Simulation summary

TaMo15 in Pm-3m (+0.5% biaxial strain in the (001) plane) was studied in PBEsol, where its electronic DOS in a window of about ±0.4 eV centered on the Fermi energy equals 0.603 states/eV per atom, its E_strain equals 1.281 meV/atom and its mean in-plane stress (negative in compression) equals 2.716 GPa.

hexagonal MnFe₆Ge₆ in No. 191 (-1% uniaxial strain along [11-20]) was studied in r²SCAN, where its electronic DOS in a window of about ±0.4 eV centered on the Fermi energy equals 0.446 states/eV per atom, its spin polarization P close to the Fermi level equals -22.43 %, its maximum spin magnetic moment on a single atom equals 3.936 Bohr magnetons, its E_strain equals 1.054 meV/atom and its axial stress under uniaxial loading (tensile positive) equals -2.355 GPa.

Within WC, hexagonal FeB₂ in No. 191 is found to have an electronic DOS in a window of about ±0.4 eV centered on the Fermi energy of 0.707 states/eV per atom, a spin polarization P close to the Fermi level of -46.78 %, a maximum spin magnetic moment on a single atom of 0.634 Bohr magnetons, a magnetocrystalline anisotropy energy (positive for an easy axis) of 0.014 meV/atom, a magnetocrystalline anisotropy energy density (positive for an easy axis) of 0.318 MJ/m³ and a m_L (most magnetic element) of 0.028 Bohr magnetons.

Within HSE06, orthorhombic VNiAs in No. 62 is found to have an electronic DOS in a window of about ±0.4 eV centered on the Fermi energy of 0.391 states/eV per atom.

Cr3S4 in R-3 (at 4 GPa) was studied in rSCAN, where its electronic DOS in a window of about ±0.4 eV centered on the Fermi energy equals 0.605 states/eV per atom.

Within optB88-vdW, triclinic C₁₂H₁₂Br₂Cl₂AuN₂ in No. 2 (+2.4% uniaxial strain along [100]) is found to have an electronic DOS in a window of about ±0.4 eV centered on the Fermi energy of 0.091 states/eV per atom.

Within PBEsol, tetragonal Mo₅Ge₃ in No. 140 (+0.75% shear strain between [100] and [001]) is found to have an electronic DOS in a window of about ±0.4 eV centered on the Fermi energy of 0.674 states/eV per atom, an E_strain of 0.241 meV/atom and a τ of 0.703 GPa.

orthorhombic ZrCrP in No. 62 was studied in PBEsol, where its electronic DOS in a window of about ±0.4 eV centered on the Fermi energy equals 0.775 states/eV per atom, its G_H equals 107.3 GPa, its E_Hill equals 269.0 GPa, its maximum spin magnetic moment on a single atom equals 1.246 Bohr magnetons, its ν_VRH equals 0.253 and its longitudinal acoustic velocity (polycrystalline average) equals 6.974 km s⁻¹.

Within HSE06, Sc4Co2Sn5 in C2/m (on the lattice of Y4Co2Sn5) is found to have an electronic DOS in a window of about ±0.4 eV centered on the Fermi energy of 0.430 states/eV per atom.

Within r²SCAN, Hf2TaCo9 in R-3m (+0.75% biaxial strain in the (0001) plane) is found to have an electronic DOS in a window of about ±0.4 eV centered on the Fermi energy of 1.341 states/eV per atom, an E_strain of 1.942 meV/atom and a mean in-plane stress (negative in compression) of 3.338 GPa.

Within PBEsol, triclinic ZrTa₃Pt₂Ge₄ in No. 2 is found to have an electronic DOS in a window of about ±0.4 eV centered on the Fermi energy of 0.393 states/eV per atom and an energy difference ΔE with respect to the Cm ordered configuration of -10.76 meV/atom.

Within HSE03, triclinic MgY₂Zn₂Cd₂ in No. 2 (P-1 order with 29% unlike pairs) is found to have an electronic DOS in a window of about ±0.4 eV centered on the Fermi energy of 0.521 states/eV per atom.

Within LDA, cubic PuTl₃ in No. 221 (+4.5% biaxial strain in the (111) plane) is found to have an electronic DOS in a window of about ±0.4 eV centered on the Fermi energy of 1.886 states/eV per atom, a maximum spin magnetic moment on a single atom of 5.293 Bohr magnetons, an E_strain of 34.06 meV/atom and a mean in-plane stress (negative in compression) of 4.315 GPa.

tetragonal Zr₁₂Cu₃Ni in No. 139 was studied in HSE06, where its electronic DOS in a window of about ±0.4 eV centered on the Fermi energy equals 0.683 states/eV per atom.

Within OFR2, Nb4AlC3 in P63/mmc is found to have an electronic DOS in a window of about ±0.4 eV centered on the Fermi energy of 0.324 states/eV per atom.

Within PBEsol, Ag2V2TiSe6 in P-31m is found to have an electronic DOS in a window of about ±0.4 eV centered on the Fermi energy of 0.613 states/eV per atom, a spin polarization P close to the Fermi level of 54.87 % and a maximum spin magnetic moment on a single atom of 1.677 Bohr magnetons.

Within WC, rhombohedral SnSi₇ in No. 166 is found to have an electronic DOS in a window of about ±0.4 eV centered on the Fermi energy of 0.180 states/eV per atom.

Within PBEsol, HfZrTi2Pd4Cu4Zn4 in I-42m is found to have an electronic DOS in a window of about ±0.4 eV centered on the Fermi energy of 0.643 states/eV per atom.

trigonal VCrMo₂C₂N₂ in No. 164 (on the lattice of TiCrMo2C2N2) was studied in optPBE-vdW, where its electronic DOS in a window of about ±0.4 eV centered on the Fermi energy equals 0.454 states/eV per atom.

Within AM05, Nb3WPt8 in Immm is found to have an electronic DOS in a window of about ±0.4 eV centered on the Fermi energy of 0.518 states/eV per atom.

Within HSE06, tetragonal MnCdZn₂ in No. 139 is found to have an electronic DOS in a window of about ±0.4 eV centered on the Fermi energy of 0.292 states/eV per atom and a maximum spin magnetic moment on a single atom of 4.203 Bohr magnetons.

Within PBEsol, MnPd5As in P4/mmm (spins up-up-down) is found to have an electronic DOS in a window of about ±0.4 eV centered on the Fermi energy of 0.422 states/eV per atom, a spin polarization P close to the Fermi level of 11.18 % and a maximum spin magnetic moment on a single atom of 3.997 Bohr magnetons.

NbRu2Al in P4/mmm (P4/mmm order with 33% unlike pairs) was studied in r²SCAN, where its electronic DOS in a window of about ±0.4 eV centered on the Fermi energy equals 0.317 states/eV per atom and its energy difference ΔE with respect to the Fm3̄m ordered configuration equals 93.17 meV/atom.

orthorhombic NbMoTi₂O₈ in No. 21 was studied in MS2 (remark: doubtful: the average over energy may be far from the value at the Fermi level itself, and can even change the other way), where its electronic DOS in a window of about ±0.4 eV centered on the Fermi energy equals 0.229 states/eV per atom.

Within HISS, orthorhombic FeCuSi in No. 63 (at 8 GPa) is found to have an electronic DOS in a window of about ±0.4 eV centered on the Fermi energy of 0.186 states/eV per atom and a maximum spin magnetic moment on a single atom of 2.631 Bohr magnetons.

Within r2SCAN+D3(BJ), Nb2Mo3Se10 in Cm (at 1 GPa) (remark: doubtful: the average over energy may be far from the value at the Fermi level itself, and can even change the other way) is found to have an electronic DOS in a window of about ±0.4 eV centered on the Fermi energy of 0.275 states/eV per atom.

monoclinic La₅Nb₂O₁₂ in No. 12 was studied in optB86b-vdW (remark: doubtful: the cell may not be fully relaxed), where its electronic DOS in a window of about ±0.4 eV centered on the Fermi energy equals 0.109 states/eV per atom.

orthorhombic HfNb₆C₂N₅ in No. 44 was studied in HISS, where its electronic DOS in a window of about ±0.4 eV centered on the Fermi energy equals 0.311 states/eV per atom.

Within LDA, monoclinic Mo₂Sn₃Se₁₀ in No. 12 (remark: doubtful: the cells may differ in a second way, such as a distortion that only some of them made, so their differences needn't come from the stated change) is found to have an electronic DOS in a window of about ±0.4 eV centered on the Fermi energy of 0.463 states/eV per atom.

trigonal NbSiC₂ in No. 156 was studied in PBEsol, where its electronic DOS in a window of about ±0.4 eV centered on the Fermi energy equals 0.347 states/eV per atom.

trigonal Ga₅B₃N₇As in No. 156 was studied in r2SCAN+rVV10, where its electronic DOS in a window of about ±0.4 eV centered on the Fermi energy equals 0.074 states/eV per atom.

trigonal ZrSn₃S₅Te₃ in No. 156 (at 0.5 GPa) was studied in r2SCAN+D3(BJ), where its electronic DOS in a window of about ±0.4 eV centered on the Fermi energy equals 0.216 states/eV per atom.